Simulation summary

When an In atom (bonded to 5 O; 4.00 Å from the defect) at an O vacancy (charge +2; the missing O was bonded to 3 In; nearest metals In at 1.9 Å, In at 2.0 Å, In at 2.2 Å, In at 3.7 Å and In at 3.9 Å) in amorphous indium-zinc oxide (5:1 In:Zn) is calculated with r2SCAN (remark: such values missed their lab check, which had only other elements; a learned potential made the glass), the C_Q (e²qQ/h) of ¹¹⁵In is 223 MHz and the electric field gradient asymmetry parameter is 0.59.

When an In atom (bonded to 5 O; 2.65 Å from the defect) at an O vacancy holding one H (charge +1; as H on metal; the missing O was bonded to 3 In and 1 Ga; nearest metals In at 2.0 Å, In at 2.1 Å, Ga at 2.1 Å, In at 2.7 Å and Ga at 3.7 Å) in amorphous indium-gallium oxide (3:1 In:Ga) is calculated with HSE06 on r2SCAN geometries (remark: such values missed their lab check, which had only other elements; a learned potential made the glass; the sign means little, as η is near 1), the C_Q (e²qQ/h) of ¹¹⁵In is -218 MHz.